Relaxed structures from a DFT study of these cases:
- MoF6 adsorbed on a full inhibitor layer of (dimethylamino)trimethylsilane (bound by SiMe3(NMe2) → SiC5H14N* + ½ H2; 2.0 per nm²) on bare W(110)
- the reaction MoF6 → MoF5* + F* at a full inhibitor layer of (dimethylamino)trimethylsilane (bound by SiMe3(NMe2) → SiC5H14N* + ½ H2; 2.0 per nm²) on bare W(110)
- MoF6 adsorbed on a full inhibitor layer of (dimethylamino)trimethylsilane (bound by SiMe3(NMe2) → SiC5H14N* + ½ H2; 2.0 per nm²), less one molecule per cell, on bare W(110)
- the reaction MoF6 → MoF5* + F* at a full inhibitor layer of (dimethylamino)trimethylsilane (bound by SiMe3(NMe2) → SiC5H14N* + ½ H2; 2.0 per nm²), less one molecule per cell, on bare W(110)

They can include metastable forms and reference structures, such as a clean host or a free molecule. Learned potentials proposed many of the starting structures, and made any amorphous part.

A slab (C15F6H42MoN3Si3W84), relaxed in r2SCAN+rVV10 with the first 42 atoms held:
154
Lattice="12.9382 0 0 -5.9863 11.47 0 0 0 27.5" pbc="T T F"
W 3.862 0.273 6
W 11.586 0.819 6
W 6.373 1.365 6
W 1.159 1.912 6
W 8.883 2.458 6
W 3.669 3.004 6
W -1.545 3.55 6
W 6.179 4.096 6
W 0.965 4.643 6
W 8.69 5.189 6
W 3.476 5.735 6
W -1.738 6.281 6
W 5.986 6.827 6
W 0.772 7.374 6
W 8.497 7.92 6
W 3.283 8.466 6
W -1.931 9.012 6
W 5.793 9.558 6
W 0.579 10.104 6
W -4.635 10.651 6
W 3.09 11.197 6
W 0 0 8.235
W 7.724 0.546 8.235
W 2.51 1.092 8.235
W 10.235 1.639 8.235
W 5.021 2.185 8.235
W -0.193 2.731 8.235
W 7.531 3.277 8.235
W 2.317 3.823 8.235
W 10.042 4.37 8.235
W 4.828 4.916 8.235
W -0.386 5.462 8.235
W 7.338 6.008 8.235
W 2.124 6.554 8.235
W -3.09 7.101 8.235
W 4.635 7.647 8.235
W -0.579 8.193 8.235
W 7.145 8.739 8.235
W 1.931 9.285 8.235
W -3.283 9.832 8.235
W 4.441 10.378 8.235
W -0.772 10.924 8.235
W 5.803 9.548 10.434
W 3.865 0.272 10.481
W 11.588 0.82 10.467
W 6.371 1.382 10.462
W 1.169 1.914 10.473
W 8.888 2.461 10.486
W 3.659 2.982 10.491
W -1.537 3.57 10.463
W 6.183 4.106 10.478
W 0.956 4.639 10.483
W 8.691 5.185 10.487
W 3.467 5.724 10.463
W -1.744 6.268 10.486
W 5.978 6.823 10.457
W 0.767 7.37 10.492
W 8.489 7.904 10.474
W 3.278 8.47 10.47
W -1.941 9.006 10.463
W 0.586 10.111 10.483
W -4.622 10.671 10.485
W 3.074 11.188 10.473
W 10.286 1.645 12.614
W 5.097 2.179 12.618
W -0.192 2.686 12.618
W 4.799 4.899 12.629
W 2.119 6.537 12.614
W 4.583 7.665 12.577
W -0.599 8.202 12.597
W 7.11 8.76 12.591
W -3.286 9.8 12.605
W 4.43 10.345 12.611
W -0.737 10.928 12.574
W 6.951 11.436 12.615
W 7.786 0.523 12.677
W 7.575 3.253 12.676
W 2.35 3.839 12.652
W 9.992 4.384 12.712
W 7.276 6.057 12.7
W -3.131 7.09 12.658
W 2.526 1.078 12.837
W -0.411 5.471 12.764
W 1.876 9.248 12.802
C 9.486 0.258 14.302
C 1.394 2.669 14.359
H 0.288 2.936 14.543
H 4.367 10.928 14.451
H 1.893 3.618 14.729
C 8.92 3.915 14.679
H 10.025 1.138 14.759
H 7.961 3.305 14.766
H -3.51 7.602 14.814
F -0.393 5.423 14.913
H 4.919 5.582 14.899
H -2.341 9.954 14.946
H 4.987 0.597 15.008
N 6.983 6.089 15.029
N 2.889 0.452 15.129
H 7.455 8.166 15.141
H 6.8 11.095 15.099
H 9.615 3.258 15.222
H 5.731 7.778 15.24
N 1.797 9.399 15.165
H -4.103 10.073 15.206
H 6.007 4.213 15.302
H -0.099 8.451 15.274
H -0.142 10.231 15.289
H 1.99 7.301 15.364
H 4.182 2.101 15.452
C 5.827 5.274 15.465
H -2.196 6.569 15.461
C 6.73 7.453 15.547
H 3.516 8.192 15.481
C -3.137 10.5 15.483
C 4.164 1.016 15.599
C -3.224 6.877 15.611
C 0.393 9.356 15.649
Si 8.544 5.421 15.714
Si 2.552 10.972 15.731
H 6.767 1.259 15.779
Si 1.52 1.427 15.763
C 2.465 8.203 15.759
C 0.032 0.323 15.932
H 12.084 0.944 16.055
F 1.772 4.971 16.397
C 7.371 0.727 16.512
F -0.411 3.236 16.494
H 5.592 5.449 16.522
H -3.252 7.471 16.532
H 6.786 7.48 16.644
H -2.972 10.339 16.558
H 4.332 0.794 16.66
H 0.356 9.314 16.744
H 4.598 9.899 16.718
H 2.354 8.188 16.847
H 7.094 11.181 16.835
Mo -0.054 5.072 16.895
H 8.011 1.464 17.01
C 3.79 10.544 17.068
F 0.05 6.926 17.197
H 6.727 0.286 17.274
F -1.891 5.145 17.32
H 10.227 0.002 17.43
H 2.738 2.846 17.435
C 2.033 2.015 17.458
H 7.386 4.145 17.503
C 8.134 4.941 17.478
H 3.312 10.059 17.922
H 2.501 1.184 17.995
H 1.168 2.337 18.035
H 9.031 4.581 17.98
H 7.748 5.78 18.062
F 0.393 4.673 18.67

A slab (C15F6H42MoN3Si3W84), relaxed in r2SCAN+rVV10 with the first 42 atoms held:
154
Lattice="12.9382 0 0 -5.9863 11.47 0 0 0 27.5" pbc="T T F"
W 3.862 0.273 6
W 11.586 0.819 6
W 6.373 1.365 6
W 1.159 1.912 6
W 8.883 2.458 6
W 3.669 3.004 6
W -1.545 3.55 6
W 6.179 4.096 6
W 0.965 4.643 6
W 8.69 5.189 6
W 3.476 5.735 6
W -1.738 6.281 6
W 5.986 6.827 6
W 0.772 7.374 6
W 8.497 7.92 6
W 3.283 8.466 6
W -1.931 9.012 6
W 5.793 9.558 6
W 0.579 10.104 6
W -4.635 10.651 6
W 3.09 11.197 6
W 0 0 8.235
W 7.724 0.546 8.235
W 2.51 1.092 8.235
W 10.235 1.639 8.235
W 5.021 2.185 8.235
W -0.193 2.731 8.235
W 7.531 3.277 8.235
W 2.317 3.823 8.235
W 10.042 4.37 8.235
W 4.828 4.916 8.235
W -0.386 5.462 8.235
W 7.338 6.008 8.235
W 2.124 6.554 8.235
W -3.09 7.101 8.235
W 4.635 7.647 8.235
W -0.579 8.193 8.235
W 7.145 8.739 8.235
W 1.931 9.285 8.235
W -3.283 9.832 8.235
W 4.441 10.378 8.235
W -0.772 10.924 8.235
W 5.802 9.547 10.434
W 3.865 0.271 10.481
W 11.588 0.82 10.468
W 6.371 1.382 10.461
W 1.169 1.913 10.474
W 8.888 2.461 10.486
W 3.659 2.982 10.492
W -1.537 3.57 10.464
W 6.184 4.106 10.479
W 0.956 4.638 10.484
W 8.691 5.186 10.487
W 3.466 5.725 10.463
W -1.744 6.267 10.486
W 5.978 6.823 10.458
W 0.767 7.37 10.494
W 8.489 7.904 10.474
W 3.278 8.47 10.471
W -1.94 9.007 10.463
W 0.586 10.111 10.483
W -4.622 10.671 10.486
W 3.073 11.188 10.472
W 10.287 1.645 12.614
W 5.096 2.179 12.618
W -0.193 2.685 12.619
W 4.798 4.899 12.631
W 2.12 6.537 12.615
W 4.583 7.665 12.577
W -0.599 8.201 12.598
W 7.11 8.761 12.591
W -3.284 9.801 12.607
W 4.43 10.346 12.611
W -0.737 10.928 12.574
W 6.949 11.435 12.615
W 7.786 0.523 12.676
W 7.575 3.252 12.675
W 2.351 3.837 12.652
W 9.992 4.382 12.713
W 7.275 6.058 12.699
W -3.131 7.09 12.656
W 2.523 1.076 12.837
W -0.412 5.471 12.764
W 1.876 9.247 12.802
C 9.485 0.257 14.3
C 1.395 2.668 14.36
H 4.367 10.926 14.449
H 0.29 2.937 14.546
H 1.897 3.617 14.73
C 8.918 3.917 14.679
H 10.027 1.136 14.756
H 7.958 3.309 14.764
H -3.529 7.604 14.811
F -0.395 5.434 14.915
H 4.916 5.57 14.884
H -2.392 9.928 14.904
H 4.978 0.546 15.009
N 6.977 6.085 15.028
N 2.879 0.438 15.128
H 7.44 8.165 15.146
H 6.774 11.117 15.106
H 9.611 3.26 15.224
H 5.718 7.769 15.234
N 1.802 9.397 15.162
H -4.147 10.077 15.225
H 6.008 4.205 15.299
H -0.086 8.435 15.279
H -0.145 10.215 15.285
H 4.202 2.064 15.448
H -2.205 6.566 15.429
H 2.008 7.3 15.357
C 5.823 5.266 15.457
C 6.716 7.447 15.547
H 3.528 8.201 15.476
C -3.165 10.484 15.47
C 4.163 0.98 15.598
C -3.229 6.878 15.603
C 0.399 9.347 15.65
Si 8.54 5.422 15.714
Si 2.551 10.974 15.729
H 6.746 1.24 15.771
Si 1.521 1.426 15.763
C 2.477 8.205 15.754
C 0.026 0.333 15.944
H 12.086 0.962 16.085
F 1.772 4.966 16.391
C 7.367 0.728 16.504
F -0.419 3.249 16.493
H 5.577 5.444 16.51
H -3.234 7.468 16.526
H -2.961 10.31 16.536
H 6.764 7.472 16.645
H 4.325 0.757 16.659
H 0.364 9.309 16.745
H 4.599 9.909 16.719
H 2.366 8.187 16.843
H 7.095 11.182 16.838
Mo -0.05 5.081 16.896
H 8.007 1.483 16.975
C 3.787 10.548 17.07
F 0.071 6.933 17.208
H 6.742 0.295 17.287
F -1.885 5.17 17.324
H 10.218 0.006 17.439
H 2.752 2.846 17.427
C 2.041 2.019 17.454
H 7.386 4.149 17.508
C 8.133 4.945 17.479
H 3.309 10.055 17.92
H 2.504 1.188 17.995
H 1.178 2.35 18.03
H 9.031 4.587 17.981
H 7.747 5.786 18.063
F 0.395 4.672 18.669

A slab (C15F6H42MoN3Si3W84, net moment 1.7 μB), relaxed in r2SCAN+rVV10 with the first 42 atoms held:
154
Lattice="12.9382 0 0 -5.9863 11.47 0 0 0 27.5" pbc="T T F"
W 3.862 0.273 6
W 11.586 0.819 6
W 6.373 1.365 6
W 1.159 1.912 6
W 8.883 2.458 6
W 3.669 3.004 6
W -1.545 3.55 6
W 6.179 4.096 6
W 0.965 4.643 6
W 8.69 5.189 6
W 3.476 5.735 6
W -1.738 6.281 6
W 5.986 6.827 6
W 0.772 7.374 6
W 8.497 7.92 6
W 3.283 8.466 6
W -1.931 9.012 6
W 5.793 9.558 6
W 0.579 10.104 6
W -4.635 10.651 6
W 3.09 11.197 6
W 0 0 8.235
W 7.724 0.546 8.235
W 2.51 1.092 8.235
W 10.235 1.639 8.235
W 5.021 2.185 8.235
W -0.193 2.731 8.235
W 7.531 3.277 8.235
W 2.317 3.823 8.235
W 10.042 4.37 8.235
W 4.828 4.916 8.235
W -0.386 5.462 8.235
W 7.338 6.008 8.235
W 2.124 6.554 8.235
W -3.09 7.101 8.235
W 4.635 7.647 8.235
W -0.579 8.193 8.235
W 7.145 8.739 8.235
W 1.931 9.285 8.235
W -3.283 9.832 8.235
W 4.441 10.378 8.235
W -0.772 10.924 8.235
W 5.802 9.548 10.435
W 3.865 0.272 10.482
W 11.588 0.82 10.469
W 6.371 1.382 10.462
W 1.168 1.914 10.474
W 8.888 2.46 10.488
W 3.66 2.981 10.492
W -1.536 3.572 10.465
W 6.184 4.106 10.48
W 0.957 4.638 10.479
W 8.692 5.186 10.488
W 3.466 5.725 10.463
W -1.745 6.268 10.481
W 5.978 6.823 10.458
W 0.766 7.368 10.492
W 8.488 7.905 10.474
W 3.278 8.47 10.469
W -1.942 9.006 10.464
W 0.585 10.111 10.483
W -4.622 10.672 10.489
W 3.073 11.188 10.474
W 10.285 1.644 12.617
W 5.097 2.179 12.62
W -0.191 2.685 12.616
W 2.354 3.838 12.649
W 4.801 4.899 12.633
W 2.121 6.535 12.61
W 4.583 7.666 12.576
W -0.602 8.198 12.594
W 7.109 8.76 12.592
W -3.285 9.802 12.609
W 4.428 10.346 12.611
W -0.736 10.927 12.574
W 6.948 11.437 12.618
W 7.786 0.522 12.677
W 7.578 3.253 12.678
W 9.993 4.382 12.709
W 7.277 6.059 12.701
W -3.132 7.091 12.658
W 2.523 1.079 12.841
W -0.411 5.471 12.771
W 1.875 9.246 12.801
C 9.477 0.246 14.307
C 1.394 2.677 14.35
H 0.29 2.947 14.54
H 4.365 10.924 14.453
H 1.89 3.626 14.729
C 8.918 3.918 14.679
H 10.007 1.125 14.772
H 7.958 3.311 14.768
F -0.403 5.419 14.837
H -3.501 7.604 14.793
H 4.927 5.589 14.874
H -2.367 9.967 14.908
H 4.972 0.597 14.985
N 6.992 6.094 15.018
N 2.871 0.469 15.115
H 7.465 8.172 15.131
H 6.82 11.095 15.08
H 9.616 3.263 15.219
H 5.74 7.785 15.225
N 1.785 9.37 15.155
H -4.126 10.091 15.215
H 6.012 4.22 15.297
H 1.963 7.268 15.347
H -0.11 8.416 15.258
H -0.159 10.2 15.288
H 4.179 2.109 15.43
C 5.832 5.282 15.448
H -2.186 6.561 15.439
C 6.738 7.459 15.534
H 3.497 8.149 15.475
C -3.152 10.515 15.464
C 4.154 1.024 15.578
C -3.211 6.879 15.591
C 0.379 9.323 15.639
Si 8.557 5.425 15.723
C 2.444 8.167 15.746
Si 2.544 10.941 15.733
H 6.748 1.214 15.782
Si 1.504 1.452 15.78
C 0.032 0.319 15.922
H 12.075 0.924 16.046
F 1.765 4.937 16.432
C 7.363 0.692 16.513
F -0.336 3.146 16.468
H 5.584 5.467 16.5
H -3.223 7.482 16.506
H -2.955 10.35 16.533
H 4.325 0.803 16.637
H 6.79 7.486 16.631
H 0.342 9.265 16.733
H 4.591 9.857 16.702
H 2.325 8.145 16.834
H 7.097 11.166 16.817
Mo -0.086 5.03 16.901
H 8.002 1.439 16.997
C 3.786 10.501 17.06
F -1.974 4.961 17.162
F -0.057 6.897 17.241
H 6.729 0.254 17.287
H 2.773 2.833 17.436
H 4.239 11.425 17.429
C 2.06 2.008 17.469
H 7.362 4.18 17.511
C 8.112 4.974 17.484
H 3.31 10.008 17.912
H 2.532 1.167 17.986
H 9 4.625 18.007
H 7.714 5.825 18.045
H 1.213 2.341 18.064
F 0.294 4.631 18.716

A slab (C15F6H42MoN3Si3W84), relaxed in r2SCAN+rVV10 with the first 42 atoms held:
154
Lattice="12.9382 0 0 -5.9863 11.47 0 0 0 27.5" pbc="T T F"
W 3.862 0.273 6
W 11.586 0.819 6
W 6.373 1.365 6
W 1.159 1.912 6
W 8.883 2.458 6
W 3.669 3.004 6
W -1.545 3.55 6
W 6.179 4.096 6
W 0.965 4.643 6
W 8.69 5.189 6
W 3.476 5.735 6
W -1.738 6.281 6
W 5.986 6.827 6
W 0.772 7.374 6
W 8.497 7.92 6
W 3.283 8.466 6
W -1.931 9.012 6
W 5.793 9.558 6
W 0.579 10.104 6
W -4.635 10.651 6
W 3.09 11.197 6
W 0 0 8.235
W 7.724 0.546 8.235
W 2.51 1.092 8.235
W 10.235 1.639 8.235
W 5.021 2.185 8.235
W -0.193 2.731 8.235
W 7.531 3.277 8.235
W 2.317 3.823 8.235
W 10.042 4.37 8.235
W 4.828 4.916 8.235
W -0.386 5.462 8.235
W 7.338 6.008 8.235
W 2.124 6.554 8.235
W -3.09 7.101 8.235
W 4.635 7.647 8.235
W -0.579 8.193 8.235
W 7.145 8.739 8.235
W 1.931 9.285 8.235
W -3.283 9.832 8.235
W 4.441 10.378 8.235
W -0.772 10.924 8.235
W 5.8 9.555 10.442
W 3.873 0.274 10.46
W 11.586 0.821 10.47
W 6.378 1.378 10.465
W 1.162 1.919 10.484
W 8.888 2.466 10.497
W 3.671 2.985 10.47
W -1.536 3.558 10.482
W 6.187 4.101 10.472
W 0.968 4.658 10.51
W 8.686 5.183 10.48
W 3.481 5.706 10.456
W -1.73 6.28 10.52
W 5.976 6.827 10.455
W 0.773 7.376 10.473
W 8.484 7.907 10.464
W 3.271 8.449 10.474
W -1.949 9.015 10.454
W 0.575 10.1 10.484
W -4.631 10.669 10.474
W 3.074 11.191 10.477
W 0.008 0.006 12.63
W 10.297 1.648 12.629
W 5.083 2.179 12.615
W 4.8 4.888 12.594
W -3.179 7.132 12.619
W 4.623 7.668 12.555
W 7.117 8.781 12.596
W -3.294 9.834 12.589
W 4.423 10.369 12.621
W -0.735 10.944 12.569
W 7.786 0.544 12.709
W 2.568 1.044 12.713
W -0.136 2.662 12.67
W 7.57 3.264 12.674
W 2.315 3.809 12.654
W -0.391 5.577 12.705
W 7.268 6.051 12.677
W 1.894 9.219 12.7
W 9.997 4.357 12.757
W 2.143 6.499 12.754
W -0.643 8.211 12.76
F -1.575 4.829 14.294
C 9.358 0.332 14.392
H 4.027 10.86 14.53
C 0.927 3.25 14.573
C 8.829 3.946 14.645
H 10.103 1.153 14.661
H 1.914 3.807 14.707
H -2.882 7.501 14.717
H 7.86 3.371 14.77
F 1.975 9.25 14.755
F 2.667 6.559 14.893
Mo 0.88 7.508 14.86
F -0.789 8.647 14.902
H 4.791 1.496 15.027
H 4.951 5.666 14.966
N 7.017 6.157 15.007
H 7.539 8.222 15.026
H 6.653 11.244 14.971
N 2.723 1.021 15.064
H 0.268 3.975 15.064
H 5.791 7.864 15.149
H 9.533 3.282 15.154
H -3.857 10.455 15.188
H 0.29 11.231 15.208
H -2.1 10.732 15.309
H 3.722 2.881 15.363
H 6.034 4.299 15.363
C 5.869 5.366 15.508
C 6.789 7.544 15.458
C 3.874 1.819 15.55
Si 8.583 5.503 15.636
C -3.096 6.875 15.615
C -3.083 11.116 15.593
Si 1.185 1.778 15.673
F 0.06 6.007 15.673
H 4.818 9.665 15.676
C -0.112 0.445 15.83
H -2.123 6.486 15.918
H 11.864 0.899 16.081
Si 8.55 0.158 16.158
C 0.727 11.251 16.213
H -3.402 7.626 16.352
H 3.778 8.468 16.474
H 4.035 1.655 16.623
H 5.684 5.571 16.569
H 6.845 7.624 16.553
C 4.328 9.411 16.618
F 1.183 8.005 16.743
H 0.565 10.267 16.658
H -3.145 11.105 16.69
H -5.829 11.256 16.664
H 6.185 0.537 16.798
H 8.045 2.524 16.779
H 9.765 2.184 17.035
C 8.758 1.765 17.095
N 3.481 10.482 17.078
C 1.459 2.375 17.43
H 5.124 9.231 17.355
H 2.135 3.231 17.482
C 8.367 5.176 17.472
H 7.593 4.448 17.713
H 0.497 2.706 17.831
H 9.307 4.797 17.881
H 8.139 6.104 18.005
H 1.834 1.593 18.097
H 8.56 1.557 18.151
H 2.344 9.214 18.34
C 2.913 10.15 18.383
H 2.24 10.936 18.731
H 3.713 10.048 19.126

A slab (C15F6H42MoN3Si3W84, net moment 0.9 μB), relaxed in r2SCAN+rVV10 with the first 42 atoms held:
154
Lattice="12.9382 0 0 -5.9863 11.47 0 0 0 27.5" pbc="T T F"
W 3.862 0.273 6
W 11.586 0.819 6
W 6.373 1.365 6
W 1.159 1.912 6
W 8.883 2.458 6
W 3.669 3.004 6
W -1.545 3.55 6
W 6.179 4.096 6
W 0.965 4.643 6
W 8.69 5.189 6
W 3.476 5.735 6
W -1.738 6.281 6
W 5.986 6.827 6
W 0.772 7.374 6
W 8.497 7.92 6
W 3.283 8.466 6
W -1.931 9.012 6
W 5.793 9.558 6
W 0.579 10.104 6
W -4.635 10.651 6
W 3.09 11.197 6
W 0 0 8.235
W 7.724 0.546 8.235
W 2.51 1.092 8.235
W 10.235 1.639 8.235
W 5.021 2.185 8.235
W -0.193 2.731 8.235
W 7.531 3.277 8.235
W 2.317 3.823 8.235
W 10.042 4.37 8.235
W 4.828 4.916 8.235
W -0.386 5.462 8.235
W 7.338 6.008 8.235
W 2.124 6.554 8.235
W -3.09 7.101 8.235
W 4.635 7.647 8.235
W -0.579 8.193 8.235
W 7.145 8.739 8.235
W 1.931 9.285 8.235
W -3.283 9.832 8.235
W 4.441 10.378 8.235
W -0.772 10.924 8.235
W 5.8 9.555 10.441
W 3.873 0.273 10.46
W 11.587 0.821 10.469
W 6.378 1.377 10.464
W 1.162 1.918 10.483
W 8.887 2.466 10.496
W 3.671 2.985 10.468
W -1.536 3.557 10.481
W 6.186 4.102 10.473
W 0.968 4.659 10.509
W 8.687 5.183 10.48
W 3.479 5.707 10.461
W -1.729 6.281 10.519
W 5.975 6.827 10.455
W 0.773 7.377 10.471
W 8.484 7.908 10.462
W 3.271 8.449 10.473
W -1.947 9.015 10.458
W 0.575 10.1 10.484
W -4.63 10.669 10.475
W 3.075 11.191 10.476
W 0.008 0.008 12.63
W 10.296 1.649 12.628
W 5.083 2.178 12.614
W 4.802 4.886 12.595
W -3.18 7.134 12.618
W 4.623 7.668 12.555
W 7.116 8.781 12.595
W -3.296 9.836 12.59
W 4.423 10.371 12.619
W -0.733 10.944 12.572
W 7.787 0.545 12.707
W 2.568 1.045 12.713
W -0.135 2.663 12.668
W 7.571 3.265 12.674
W 2.316 3.807 12.65
W -0.391 5.577 12.7
W 7.269 6.052 12.676
W 1.899 9.22 12.708
W 9.998 4.357 12.755
W 2.143 6.503 12.765
W -0.638 8.211 12.769
F -1.575 4.835 14.287
C 9.356 0.332 14.39
H 4.023 10.861 14.529
C 0.926 3.266 14.567
C 8.829 3.948 14.642
H 10.1 1.154 14.661
H 1.917 3.814 14.703
H -2.894 7.511 14.711
H 7.861 3.372 14.768
F 1.994 9.269 14.75
F 2.663 6.501 14.886
Mo 0.881 7.506 14.89
F -0.822 8.651 14.883
H 4.786 1.501 15.03
H 4.949 5.667 14.959
N 7.015 6.159 15.003
H 7.537 8.224 15.021
H 6.646 11.257 14.969
N 2.717 1.031 15.063
H 0.277 4.001 15.061
H 5.789 7.866 15.148
H 9.533 3.285 15.152
H -3.87 10.467 15.19
H 0.283 11.233 15.203
H -2.112 10.737 15.311
H 3.719 2.888 15.364
H 6.033 4.3 15.361
C 5.866 5.367 15.503
C 6.787 7.545 15.455
C 3.869 1.826 15.551
Si 8.583 5.506 15.633
C -3.098 6.878 15.607
C -3.093 11.125 15.594
Si 1.179 1.793 15.669
F 0.031 6.004 15.722
H 4.809 9.663 15.674
C -0.12 0.461 15.826
H -2.12 6.491 15.899
H 11.856 0.917 16.073
Si 8.543 0.157 16.155
C 0.72 11.248 16.208
H -3.398 7.627 16.349
H 6.846 7.626 16.549
H 3.772 8.471 16.484
H 4.027 1.661 16.624
H 5.679 5.575 16.564
C 4.323 9.414 16.62
H 0.559 10.261 16.648
F 1.205 8.02 16.75
H -3.155 11.116 16.691
H -5.84 11.275 16.663
H 6.178 0.531 16.798
H 8.028 2.522 16.769
H 9.749 2.191 17.028
C 8.744 1.768 17.087
N 3.481 10.489 17.079
C 1.451 2.392 17.424
H 5.124 9.238 17.353
H 2.129 3.246 17.476
C 8.366 5.178 17.469
H 7.586 4.456 17.709
H 0.489 2.729 17.821
H 9.303 4.788 17.875
H 8.148 6.106 18.004
H 1.821 1.61 18.094
H 8.546 1.563 18.143
H 2.36 9.229 18.362
C 2.924 10.169 18.39
H 2.247 10.953 18.735
H 3.729 10.08 19.13

A slab (C10F6H28MoN2Si2W84), relaxed in r2SCAN+rVV10 with the first 42 atoms held:
133
Lattice="12.9382 0 0 -5.9863 11.47 0 0 0 25" pbc="T T F"
W 3.862 0.273 6
W 11.586 0.819 6
W 6.373 1.365 6
W 1.159 1.912 6
W 8.883 2.458 6
W 3.669 3.004 6
W -1.545 3.55 6
W 6.179 4.096 6
W 0.965 4.643 6
W 8.69 5.189 6
W 3.476 5.735 6
W -1.738 6.281 6
W 5.986 6.827 6
W 0.772 7.374 6
W 8.497 7.92 6
W 3.283 8.466 6
W -1.931 9.012 6
W 5.793 9.558 6
W 0.579 10.104 6
W -4.635 10.651 6
W 3.09 11.197 6
W 0 0 8.235
W 7.724 0.546 8.235
W 2.51 1.092 8.235
W 10.235 1.639 8.235
W 5.021 2.185 8.235
W -0.193 2.731 8.235
W 7.531 3.277 8.235
W 2.317 3.823 8.235
W 10.042 4.37 8.235
W 4.828 4.916 8.235
W -0.386 5.462 8.235
W 7.338 6.008 8.235
W 2.124 6.554 8.235
W -3.09 7.101 8.235
W 4.635 7.647 8.235
W -0.579 8.193 8.235
W 7.145 8.739 8.235
W 1.931 9.285 8.235
W -3.283 9.832 8.235
W 4.441 10.378 8.235
W -0.772 10.924 8.235
W 5.803 9.55 10.448
W 3.865 0.272 10.473
W 11.589 0.828 10.472
W 6.369 1.378 10.463
W 1.172 1.923 10.48
W 8.883 2.459 10.483
W 3.677 3.002 10.463
W -1.533 3.561 10.475
W 6.185 4.111 10.477
W 0.953 4.628 10.492
W 8.688 5.185 10.486
W 3.463 5.717 10.469
W -1.75 6.272 10.469
W 5.979 6.829 10.463
W 0.771 7.372 10.481
W 8.488 7.907 10.48
W 3.28 8.469 10.472
W -1.933 9.013 10.467
W 0.582 10.11 10.483
W -4.633 10.655 10.463
W 3.074 11.182 10.475
W 2.541 1.079 12.617
W 10.249 1.63 12.607
W 5.072 2.168 12.616
W 4.817 4.905 12.605
W 2.129 6.558 12.58
W -3.114 7.099 12.639
W 4.598 7.663 12.594
W -0.608 8.204 12.601
W 7.131 8.765 12.612
W -3.282 9.829 12.62
W 4.431 10.355 12.619
W -0.757 10.924 12.626
W -5.948 11.467 12.607
W 7.753 0.51 12.671
W -0.218 2.684 12.71
W 7.556 3.252 12.665
W 2.339 3.812 12.726
W 9.985 4.39 12.693
W -0.411 5.462 12.707
W 7.296 6.058 12.73
W 1.877 9.236 12.804
C 9.385 0.267 14.318
H 4.173 10.886 14.527
C 8.976 3.817 14.632
H 7.958 3.305 14.723
H 9.928 1.106 14.822
F -0.161 2.811 14.828
F 2.121 3.988 14.831
F -0.154 5.359 14.814
H -2.839 7.373 14.966
H 5.069 5.671 15.092
N 7.153 6.063 15.088
H 9.609 3.105 15.177
H 7.789 8.092 15.243
N 1.875 9.314 15.164
H 6.034 7.841 15.309
H -0.242 9.521 15.346
H 5.827 0.443 15.427
H 6.081 4.235 15.363
H 2.663 7.364 15.402
H 0.368 7.855 15.443
H 3.878 8.653 15.436
C 5.983 5.297 15.586
C 7.001 7.438 15.625
Si 2.22 11.048 15.643
Si 8.704 5.321 15.702
C 0.561 8.893 15.73
C -2.95 6.668 15.812
C 2.873 8.378 15.755
H -1.973 6.215 15.979
C 6.664 0.511 16.122
H 6.929 1.571 16.196
Mo 0.613 4.078 16.158
H 5.856 5.434 16.666
H -3.183 7.298 16.677
H 7.036 7.439 16.723
H 2.811 8.381 16.848
H 0.579 8.945 16.827
F 1.4 5.537 17.039
H 6.341 0.18 17.114
F -1.009 4.152 17.121
H 4.239 10.586 17.073
F 1.353 2.718 17.185
C 3.253 11.035 17.208
H 9.393 0.602 17.521
H 7.746 3.916 17.548
C 8.444 4.752 17.468
H 9.413 4.417 17.85
H 2.752 10.521 18.031
H 8.094 5.551 18.126
